Computed values

Within PBE, MoRu₃ (P6̄m2) (+1.5% strain applied along the [112̄0] axis) is found to have a density of states within about 0.2 eV of the Fermi level of 0.982 states/eV per atom, a mean Fermi velocity of 4.604 10⁵ m/s, an energy relative to the unstrained cell of 3.031 meV/atom and a uniaxial stress, positive in tension of 5.033 GPa.

Within PBE, Mo2NbW2C5 (R-3m) (at 10 GPa) is found to have a density of states within about 0.2 eV of the Fermi level of 0.509 states/eV per atom.

NbV₂ (P3̄m1) was studied in PBEsol, where its density of states within about 0.2 eV of the Fermi level equals 1.671 states/eV per atom.

Within WC, Fe2Co5Pd3 (P3m1) is found to have a density of states within about 0.2 eV of the Fermi level of 1.173 states/eV per atom, a spin polarisation near the Fermi level of -57.56 % and a largest spin moment on one atom of 2.467 μB.

Within vdW-DF-cx, CoMoRe₆ (P6̄m2) is found to have a density of states within about 0.2 eV of the Fermi level of 0.845 states/eV per atom.

Within r²SCAN, ordered Sn₀.₅Si₁.₅GeC (Cmm2) (P = 7.5 GPa) is found to have a density of states within about 0.2 eV of the Fermi level of 0.187 states/eV per atom.

Mo2Ta2CN3 (P3m1) was studied in PBEsol, where its density of states within about 0.2 eV of the Fermi level equals 0.312 states/eV per atom.

Within PBEsol, Pt₃Ru₇ (Amm2) (-2.4% strain applied along the [001] axis) is found to have a density of states within about 0.2 eV of the Fermi level of 1.012 states/eV per atom, an energy relative to the unstrained cell of 11.73 meV/atom and a uniaxial stress, positive in tension of -11.39 GPa.

BiCaSbZn₂ (Pmmm) was studied in LAK, where its density of states within about 0.2 eV of the Fermi level equals 0.341 states/eV per atom.

γ-CuTi (P4/nmm) (-0.75% strain applied along the [110] axis) was studied in PBEsol, where its density of states within about 0.2 eV of the Fermi level equals 0.598 states/eV per atom, its mean Fermi velocity equals 3.962 10⁵ m/s and its energy relative to the unstrained cell equals 0.597 meV/atom.

Within LDA, WMoNi2 (Pmm2) (+0.8% biaxial strain in the (100) plane) is found to have a density of states within about 0.2 eV of the Fermi level of 0.846 states/eV per atom.

Within PBE, ordered Sn₀.₉Si₀.₁ (R3m) (remark: doubtful) is found to have a density of states within about 0.2 eV of the Fermi level of 0.062 states/eV per atom.